Calculated properties

Formula; System; Theory; Remark; Harmonic frequency ω [cm⁻¹]
(101) surface of α-cristobalite SiO₂ with 4.9 Q³ silanols/nm²; "band of the O-H stretch of hydrogen-bonded OH bonded to Si (the higher in wavenumber of 2 such; one mode per cell) at the reacting site after the step O-H* + SiMe3(NEt2) → O-SiMe2(NEt2)* + CH4, A_cell = 1.6 nm²"; rev-vdW-DF2; "such values missed their lab check in r2SCAN+rVV10; the product may have lower forms"; 3385